β-silicon nitride, carbon atom occupying a silicon lattice site, charge +1, Cs symmetry, local vibrational mode: the 2nd highest of 2
functional: r2SCAN meta-GGA
ω_harm: 1199 cm-1
vibrational frequency in the harmonic approximation with the defect's C labelled as ¹³C rather than ¹²C: 1172 cm-1

pristine surface of amorphous InGaZnO4, F atom (in C5HF6O2; bonded to C; one of 6 alike) of reacted hexafluoroacetylacetone (enol) (split into C5HF6O2 (on In and Zn) and H (on O)), adsorbed at a surface density of 0.86 × 10¹⁴ per cm²
functional: r2SCAN ΔSCF on r2SCAN+rVV10 geometries
remark: not checked against measurements; one small patch, and a learned potential made the glass; other products may be lower
core-level shift (CLS) of F 1s with respect to F bound to C and 1.35 Å from its heavy neighbour in the free hexafluoroacetylacetone molecule: -0.66 eV
initial-state part of the F 1s shift (relative to F bonded to C in gaseous Hhfac, 1.35 Å from its heavy neighbour): 0.43 eV
final-state (screening) part of the F 1s shift (relative to F bonded to C in gaseous Hhfac, 1.35 Å from its heavy neighbour): -1.09 eV

bare Si(100), with buckled dimers (p(2×2)), C atom (bonded to H, C and S, and to Si of the surface; one of 2 alike) of intact adsorbed thiophene, coverage 0.85 per nm²
functional: HSE06 ΔSCF on r2SCAN+rVV10 geometries
remark: not checked against measurements
core-level C 1s binding-energy shift (relative to C bonded to H, C and S in gaseous thiophene): -1.11 eV

Ru(0001) with 1.0 Cl per nm² on its terrace, etch step *RuCl3 + *Cl → RuCl4(g) (the Ru is an adatom, and takes Cl from the terrace), 1.01 nm² cell
functional: r2SCAN+rVV10
remark: not checked against measurements; a structure isn't fully relaxed; the open-shell product is less sure
desorption energy of the gaseous product from its lowest adsorbed form found: 6.67 eV

aqueous conversion of [GaCl2(OH)(H2O)2] (trigonal bipyramidal, singlet) to [GaCl2(OH)(H2O)3] (octahedral, singlet), mass-balanced with liquid-phase water
functional: r2SCAN-D4/SMD//B3LYP-D4 with no outer waters
remark: not checked against measurements
standard Gibbs energy change at 25 °C: 14.7 kJ/mol

amorphous oxide of In and Ga in the atomic ratio 3:1, In atom (bonded to 5 O; 3.93 Å from the defect) at an O vacancy holding one H (charge -1; as H on metal; the missing O was bonded to 3 In and 1 Ga; nearest metals Ga at 1.3 Å, In at 1.7 Å, In at 2.6 Å, In at 2.6 Å and In at 3.7 Å)
functional: LAK on r2SCAN geometries
remark: such values missed their lab check, which had only other elements; a learned potential made the glass; metals trap two of the electrons, and in HSE06 such forms are almost never as stable as charge +1
¹¹⁵In C_Q: -151 MHz

Mo(C6H6)2* → Mo(C6H6)* + C6H6* on Mo(321)
functional: r2SCAN+rVV10//rev-vdW-DF2
remark: this method puts whole depositions too far uphill
ΔE of reaction with adsorbates at infinite separation: -1.30 eV

hydrogen at the [1-10] tilt Σ11 (113) symmetric coincidence-site-lattice grain boundary in FCC Al, solute concentration at the boundary of 1 atom/0.93 nm²
functional: DFT (PBEsol)
remark: only its sign in r2SCAN was checked against measurements
Rice-Wang change in cleavage work per impurity atom (negative when embrittling), impurity at its minimum-energy site on either cleaved surface: -0.50 eV

β-ZrF4(100), reaction Zr* + F* + Zn(C2H5)2(g) → Zr(C2H5)* + ZnF(C2H5)(g) at a top Zr atom (originally bonded to 6 F), 1.54 nm² cell
functional: rev-vdW-DF2//r2SCAN+rVV10
remark: not checked against measurements
reaction energy ΔE for taking up the ligand: 0.88 eV

near-interfacial interstitial H in a stack of nitrided SiO2 on the polar faces of 4H-SiC, 1.0 Å into the amorphous SiO2 from interface 2, the C face, (000-1), of 4H-SiC against nitrided SiO2, bonded to 1 O at charge +1, bonded to 1 O at charge -1, Fermi level at the VBM of 4H-SiC, against H2 molecules
functional: HSE06 hybrid DFT
remark: one site in one model; the H stays a proton, with its electrons on the stack's own atoms; not checked against measurements
formation energy of the defect with charge q = 0: -0.15 eV
formation energy of the defect with charge q = -1: 1.24 eV

the gas-phase reaction SiF3CH3 → SiF3CH2 + H
functional: optB88-vdW//PBE0-D3(BJ)
remark: not checked against measurements
ΔH_rxn at 298 K: 425.9 kJ/mol

clean Cu(111) surface after addition of 4.6 F/nm², recoil ejection of F from the surface, 0.66 nm² slab at 0 K, outermost F launched along the outward normal, 3 bonds to substrate Cu
functional: r2SCAN meta-GGA
remark: this method missed its lab check on differences between elements' cohesive energies
rigid dissociation energy for loss of neutral F (no atoms relaxed): 4.02 eV

gaseous Si(NCO)2, name: bis(isocyanato)silicon
functional: ωB97X-D3(BJ)
centre-to-ligand Si–N distance: 1.733 Å
∠N–Si–N: 98 deg

gas-phase reaction of Ru(CH2CHCH2)2 with SiH2Cl2 giving the oxidative-addition product RuH(CH2CHCH2)2(SiHCl2)
functional: r2SCAN-D4//ωB97X-D3(BJ)
remark: the same calculation in ωB97M-V missed its lab check on activation energies
298 K enthalpy of the transition structure for elementary step 2 of 2 on the singlet PES relative to infinitely separated reactants: -159.5 kJ/mol

the aqueous conversion of [MnF(H2O)5]⁺ (octahedral, sextet) to [MnF(H2O)4]⁺ (trigonal bipyramidal, sextet), balanced by liquid water
functional: ωB97M-V/SMD//B3LYP-D4 with no outer waters
remark: not checked against measurements
standard Gibbs energy change at 25 °C: 10.2 kJ/mol

SiH3(NMe2) adsorbed on bare TiN(100), molecular adsorption, coverage 0.86 nm⁻²
functional: r2SCAN+rVV10
surface deformation energy: 0.40 eV
adsorbate deformation energy: 2.44 eV
adsorbate-surface interaction energy E_int at the adsorbed geometry: -4.67 eV
change in nonlocal dispersion energy on adsorption: -0.52 eV